1. monoclinic ZrO2 (P2_1/c), chromium on the zirconium site, charge -2, spin 2, about C1 symmetry, nucleus: O with 3 Zr at 2.06 to 2.15 Å, 3.32 Å from the atom with the most spin: PBEsol on HSE06 geometries isotropic ¹⁷O hyperfine coupling a -1.33 MHz, axial ¹⁷O hyperfine coupling b (A∥ = a + 2b) -0.54 MHz, quadrupole coupling eQVzz/h of ¹⁷O -0.51 MHz, net spin on the atom (in its Voronoi cell) 0.018 electrons